Computed values

| Formula | Space group | System | Functional | Remark | Result | lab value |
|---|---|---|---|---|---|---|
| lithium indium sulfide (LiInS2) | P3m1 | - | GGA-PBE | doubtful | hole eff. mass (directional harmonic avg.) 0.878 m₀ | - |
| ordered GaSe0.25S0.75 | P3m1 | - | RPBE+D3(BJ) | - | calculated VBM–CBM gap 1.43 eV | - |
| CoCrS2Br2 | - | free-standing 2D crystal | LDA | - | DOS near E_F (about ±0.2 eV) 0.239 states/eV per atom; spin polarisation near the Fermi level 23.89 %; largest atomic spin magnetic moment 2.636 Bohr magnetons | - |
| Ti2Pt3SSe9 | P3m1 | - | PBE+D3(BJ) | - | volume per atom 20.3 Å3/atom | - |
| SrPb | Cmcm | - | LDA | - | DOS near E_F (about ±0.2 eV) 0.440 states/eV per atom; mean carrier speed at the Fermi energy 4.492 10⁵ m/s | - |
| Ta4CBr | P4mm | - | MACE-MPA-0 (machine-learned potential) | - | Voigt–Reuss–Hill shear modulus 46.13 GPa; isotropic Young's modulus in the Voigt–Reuss–Hill (VRH) scheme 122.3 GPa; elastic constant C11 220.9 GPa; elastic constant C12 79.92 GPa; elastic constant C13 66.16 GPa; elastic constant C33 190.3 GPa | - |
| ordered ZnS0.5Se0.5 | P4/mmm | - | PET-OMAD-S (machine-learned potential) | - | bulk elastic modulus 86 GPa | - |
| SnBiInTe4 | - | free-standing 2D crystal | TPSS | - | calculated E_g (direct) 0.737 eV | - |
| Bi2InGaO6 | P-6m2 | - | GGA-PBEsol | - | CBM effective mass 0.38 m₀ | - |
| BaTi2SnO6 | P4/mmm | on the lattice of SrTi2SnO6 | GGA-PBEsol | doubtful | CBM effective mass 0.59 m₀ | - |
| chalcopyrite copper gallium selenide | - | - | PET-OMat-S (machine-learned potential) | without LO-TO splitting | maximum zone-center phonon frequency (no LO-TO splitting) 230 1/cm | highest zone-centre phonon 273 cm⁻¹ (chalcopyrite, single crystal, E mode, Raman) |
| ordered Si0.5Ge0.5 | Imm2 | - | MACE-MPA-0 (machine-learned potential) | - | volume per atom 21.7 Å3/atom | - |
| InGa3O6 | R3 | -1.5% biaxial strain in the (0001) plane | LDA | - | lattice parameter a 5.014 angstrom; c 13.74 angstrom; theoretical density 6.995 g/cc; average nearest-neighbor distance 1.927 angstrom; minimum distance from In to its nearest neighbors 2.057 angstrom; largest In–ligand distance in the first coordination shell 2.237 angstrom | - |
| wurtzite mercuric sulfide | P63mc | - | PBEsol0 | - | calculated E_g (direct) 0.904 eV | HgS (red HgS, P3121): band gap 2.1 eV |
| GdGaAl2O6 | R3 | - | GGA-PBE | - | ΔE_f -2.74 eV/atom | - |
| CdZnSn2Sb4 | Ama2 | - | GGA-PBE | - | ΔE_f -0.03 eV/atom | - |
| V4N | Pm-3m | - | PET-MAD-S 1.6 (machine-learned potential) | without LO-TO splitting | maximum zone-center phonon frequency (no LO-TO splitting) 700 1/cm | - |
| YGa2AlN4 | I-4m2 | - | PET-OMAD-S (machine-learned potential) | - | lowest ω_opt(Γ) (< 0 if imaginary) -239.6 1/cm | - |
| anatase-type SnO2 | I41/amd | - | HSE | - | calculated E_g (direct) 3.269 eV | SnO2 (tetragonal, P42/mnm): band gap 3.6 eV |
| Cr5Cu4Ge4 | I4/m | - | GGA-PBE | - | lattice parameter a 9.732 angstrom; c 3.784 angstrom | - |
| InBPSb | R3m | at 3 gigapascals | GGA-PBE | - | calculated VBM–CBM gap 0.41 eV | - |
| ordered Sn0.5Si0.5O2 | P21/c | - | TASK | - | CBM effective mass 0.36 m₀ | - |
| silicon dioxide (SiO2) | Cmcm | (100) plane strained biaxially by +0.5% | GGA-PBEsol | - | CBM effective mass 0.62 m₀ | SiO2 (amorphous): electron mass 0.5 m_e (film, tunnelling effective mass, thermally grown thin oxide, Fowler-Nordheim tunnelling) |
| Mn3NiO | P4/mmm | - | GGA-PBE | doubtful | volume per atom 12.3 Å3/atom | - |